Compound  Symmetry  Method  Remark  Result
YAgTe2  P-421m  ensemble Monte Carlo (on r2SCAN's valleys corrected by HSE06)  -  relative decrease in electron velocity between the peak-velocity field and twice that field 26 %; maximum of the electron velocity–field curve 0.57 10⁷ cm/s; electric field to reach 90% of the maximum electron drift velocity 75 kV/cm; electron mobility parallel to the electric field (Monte Carlo) 83 cm²/(V s); electric field at peak electron drift velocity 110 kV/cm; average carrier energy for electrons under a 20 kV/cm applied field 0.044 eV
ordered CdTe0.75Se0.25  Pmm2  ensemble Monte Carlo (on r2SCAN's valleys corrected by HSE06)  -  relative decrease in electron velocity between the peak-velocity field and twice that field 32 %; maximum of the electron velocity–field curve 1.48 10⁷ cm/s; electric field to reach 90% of the maximum electron drift velocity 11 kV/cm; electron mobility parallel to the electric field (Monte Carlo) 1300 cm²/(V s); electric field at peak electron drift velocity 15 kV/cm; average carrier energy for electrons under a 100 kV/cm applied field 1.163 eV
α-Ga4GeO8  C2/m  ensemble Monte Carlo (on r2SCAN's valleys corrected by HSE06)  -  relative decrease in electron velocity between the peak-velocity field and twice that field 32 %; maximum of the electron velocity–field curve 2.59 10⁷ cm/s; electric field to reach 90% of the maximum electron drift velocity 370 kV/cm; electron mobility parallel to the electric field (Monte Carlo) 280 cm²/(V s); electric field at peak electron drift velocity 490 kV/cm; average carrier energy for electrons under a 300 kV/cm applied field 0.137 eV
Cu2MgSiSe4  Pmn21  ensemble Monte Carlo (on r2SCAN's valleys corrected by HSE06)  -  relative decrease in electron velocity between the peak-velocity field and twice that field 28 %; maximum of the electron velocity–field curve 1.45 10⁷ cm/s; electric field to reach 90% of the maximum electron drift velocity 22 kV/cm; electron mobility parallel to the electric field (Monte Carlo) 810 cm²/(V s); electric field at peak electron drift velocity 30 kV/cm; average carrier energy for electrons under a 100 kV/cm applied field 0.438 eV
pyrochlore Lu2Ti2O7  Fd-3m  ensemble Monte Carlo (on r2SCAN's valleys corrected by HSE06)  with imaginary phonons left out  relative decrease in electron velocity between the peak-velocity field and twice that field 8 %; maximum of the electron velocity–field curve 0.67 10⁷ cm/s; electric field to reach 90% of the maximum electron drift velocity 600 kV/cm; electron mobility parallel to the electric field (Monte Carlo) 31 cm²/(V s); average carrier energy for electrons under a 300 kV/cm applied field 0.064 eV; mean electron velocity over the first 50 nm of travel (E = 300 kV/cm) 0.475 10⁷ cm/s
SrIn2P2  P63/mmc  ensemble Monte Carlo (on r2SCAN's valleys corrected by HSE06)  -  relative decrease in electron velocity between the peak-velocity field and twice that field 40 %; maximum of the electron velocity–field curve 1.22 10⁷ cm/s; electric field to reach 90% of the maximum electron drift velocity 9.9 kV/cm; electron mobility parallel to the electric field (Monte Carlo) 1500 cm²/(V s); electric field at peak electron drift velocity 13 kV/cm; average carrier energy for electrons under a 100 kV/cm applied field 0.398 eV
CuPt-ordered GaAlAs2  R3m  ensemble Monte Carlo (on r2SCAN's valleys corrected by HSE06)  -  relative decrease in electron velocity between the peak-velocity field and twice that field 28 %; maximum of the electron velocity–field curve 1.56 10⁷ cm/s; electric field to reach 90% of the maximum electron drift velocity 4.5 kV/cm; electron mobility parallel to the electric field (Monte Carlo) 4800 cm²/(V s); electric field at peak electron drift velocity 6.4 kV/cm; average carrier energy for electrons under a 100 kV/cm applied field 0.480 eV
chalcopyrite BeSiAs2  -  ensemble Monte Carlo (on r2SCAN's valleys corrected by HSE06)  -  relative decrease in electron velocity between the peak-velocity field and twice that field 6 %; maximum of the electron velocity–field curve 1.14 10⁷ cm/s; electric field to reach 90% of the maximum electron drift velocity 44 kV/cm; electron mobility parallel to the electric field (Monte Carlo) 730 cm²/(V s); average carrier energy for electrons under a 100 kV/cm applied field 0.168 eV; mean electron velocity over the first 50 nm of travel (E = 100 kV/cm) 1.28 10⁷ cm/s
YAsTe  Pnma  ensemble Monte Carlo (on r2SCAN's valleys corrected by HSE06)  -  relative decrease in electron velocity between the peak-velocity field and twice that field 15 %; maximum of the electron velocity–field curve 0.65 10⁷ cm/s; electric field to reach 90% of the maximum electron drift velocity 9.8 kV/cm; electron mobility parallel to the electric field (Monte Carlo) 800 cm²/(V s); average carrier energy for electrons under a 100 kV/cm applied field 0.247 eV; mean electron velocity over the first 50 nm of travel (E = 100 kV/cm) 0.62 10⁷ cm/s
ZnSc2O4  Fd-3m  ensemble Monte Carlo (on r2SCAN's valleys corrected by HSE06)  -  relative decrease in electron velocity between the peak-velocity field and twice that field 33 %; maximum of the electron velocity–field curve 1.72 10⁷ cm/s; electric field to reach 90% of the maximum electron drift velocity 450 kV/cm; electron mobility parallel to the electric field (Monte Carlo) 180 cm²/(V s); electric field at peak electron drift velocity 650 kV/cm; average carrier energy for electrons under a 300 kV/cm applied field 0.079 eV
AlGeTe  R-3m  ensemble Monte Carlo (on r2SCAN's valleys corrected by HSE06)  -  relative decrease in electron velocity between the peak-velocity field and twice that field 13 %; maximum of the electron velocity–field curve 0.95 10⁷ cm/s; electric field to reach 90% of the maximum electron drift velocity 5.2 kV/cm; electron mobility parallel to the electric field (Monte Carlo) 2600 cm²/(V s); average carrier energy for electrons under a 20 kV/cm applied field 0.185 eV; mean electron velocity over the first 50 nm of travel (E = 20 kV/cm) 1.50 10⁷ cm/s
ZnSnAsP  I212121  ensemble Monte Carlo (on r2SCAN's valleys corrected by HSE06)  -  relative decrease in electron velocity between the peak-velocity field and twice that field 30 %; maximum of the electron velocity–field curve 2.05 10⁷ cm/s; electric field to reach 90% of the maximum electron drift velocity 3.4 kV/cm; electron mobility parallel to the electric field (Monte Carlo) 7900 cm²/(V s); electric field at peak electron drift velocity 4.9 kV/cm; average carrier energy for electrons under a 100 kV/cm applied field 0.592 eV